Al5Bi2Sb3 [R3m] was studied in PET-OMat-S (machine-learned potential), where its ΔEf equals -0.04 eV per atom.

A freestanding sheet of S2Se4V3 (cell parameters taken from Sn3S2Se4) was studied in LDA, where its net spin moment equals 0.35 μB per atom.